r2SCAN+U gives Lu3CrO6 (Ia-3) a volume of 12.8 Å³/atom.
r2SCAN+U+V gives monoclinic Li3Fe2V3O8 (#12) a mean U by linear response in r2SCAN of 6.15 eV and a mean V to the ligands by linear response in r2SCAN of 0.69 eV.